First-principles data

When w-BN (space group P63mc) (-1% biaxial strain in the (10-10) plane) is calculated with non-SCC DFTB (tight binding), the strain energy per atom is 2.985 meV atom⁻¹ and the direction-averaged in-plane stress σip (positive for tension) is -7.720 GPa.